Simulation summary

tetragonal Ga2PtPd5 (space group I4/mmm) by MACE-MPA-0 (machine-learned potential) -> VRH shear modulus G 49.64 GPa, Young's modulus (Voigt–Reuss–Hill average) 133.7 GPa, maximum phonon frequency at Γ (simulation cell) 224.8 cm^-1, Poisson's ratio (Hill) 0.347, polycrystalline longitudinal sound velocity 4.246 km s⁻¹, shear sound speed (polycrystalline) 2.056 km s⁻¹
monoclinic ZnTl2I3Cl (space group P21) by PBE -> directional harmonic mean hole mass ⟨1/mh*⟩⁻¹ 1.012 mₑ
GeC, neutral C-on-Ge antisite in a sheet, 32-atom cell by RPBE+D3 -> ionisation energy 4.73 eV
orthorhombic ZnBe3O4 (space group Amm2) by PBE -> directional harmonic mean hole mass ⟨1/mh*⟩⁻¹ 1.305 mₑ
TiGeSi2N4O2 (space group P1) by r²SCAN (remark: doubtful: it includes the strain energy of another functional's geometry) -> E_f -1.57 eV atom⁻¹
monoclinic MgSiO3 (space group C2/m), Al_{Si}, 25% Al by mBJ -> net μ_spin per cell 1 μ_B, maximum local spin moment 0.642 μ_B
Bi2OSe2 (space group P4/nmm), (100) surface, 8.1 Å film by MACE-MPA-0 (machine-learned potential) -> surface energy γ 0.24 J/m^2
RhB (space group P63/mmc), (10-10) surface, 11.6 Å film by PBEsol -> surface energy γ 2.71 J/m^2
trigonal H2Cd2O2BrCl (space group P3m1) by SevenNet-0+D3(BJ) (machine-learned potential) -> volume 15.8 Å3/atom
orthorhombic GaAlLu2B8 (space group Amm2), neutral Va_{B} (site 1 of 5), 24-atom cell, from the pure elements by PBEsol -> energy of formation 2.35 eV
NaLi3Nb4N8 (space group R-3m) by MACE-MPA-0 (machine-learned potential) -> VRH shear modulus G 83.96 GPa, Young's modulus (Voigt–Reuss–Hill average) 207.9 GPa, c11 377.0 GPa, c12 108.5 GPa, c13 43.36 GPa, c33 166.2 GPa
rhombohedral ordered AlP0.5As0.5 (space group R3m) by HSE06@PBE -> calculated maximum gap around the Fermi energy 2.046 eV, calculated E_gap (HOMO-LUMO) 2.046 eV